rhombohedral Li5Fe3S7 (space group R3) was studied in r2SCAN+rVV10, where its largest local moment equals 3.47 Bohr magnetons, its μ_0M_s equals 0.00 T and its energy of the lowest non-ferromagnetic order relative to the ferromagnetic state equals -425 meV per magnetic atom.
hexagonal La3Rh3B2 (space group P-62m) (without spin polarization) was studied in r²SCAN, where its average volume per atom equals 20.7 Å^3/atom.
Within r²SCAN, CoIn3 (space group P42/mnm) is found to have a magnetic moment of 0.00 μ_B/atom.
Within PBE, C15 Laves phase BaPd2 (space group Fd-3m) is found to have an average volume per atom of 22.0 Å^3/atom.
Within r2SCAN+U, Gd2NiRuO6 (space group P21/c) is found to have an average volume per atom of 11.6 Å^3/atom.
monoclinic Ca2WPN5 (space group P2) was studied in G0W0@r2SCAN, before the exciton, where its calculated G₀W₀ quasiparticle gap (excitonic effects neglected) equals 3.48 eV.
Within r²SCAN, tetragonal Sm2Cu2Cd (space group P4/mbm) is found to have an average volume per atom of 22.0 Å^3/atom.
Within r2SCAN+rVV10, trigonal titanium(II) bromide (space group P-3m1) is found to have a magnetic moment of 0.00 μ_B/atom.
monoclinic iron difluoride (space group C2/m) was studied in r2SCAN+U, where its calculated electronic band gap equals 2.80 eV.
Within PBE, B2 common salt (space group Pm-3m) is found to have a density ρ of 2.25 g/cm^3, an E_hull (compound itself excluded from the hull) of 155 meV atom⁻¹ and a cohesive energy of 2.95 eV per atom. Measurements on NaCl (halite, Fm-3m) find a density of 2.17 g/cm³ (from specific gravity). Measurements on NaCl (rock-salt, Fm-3m) find a cohesive energy of 3.4 eV per atom.
BeF2 (space group P-62c) was studied in r2SCAN+rVV10, where its ΔE_f equals -3.50 eV per atom. Experimentally, BeF2 (phase not stated) has a formation enthalpy of -1027 kJ/mol (298 K).
monoclinic Ba3As2S8 (space group C2/c) was studied in HSE06 under pressure (with r2SCAN's cells and pressures), where its derivative of the minimum direct HSE06 bandgap with respect to ln V equals 2.89 eV.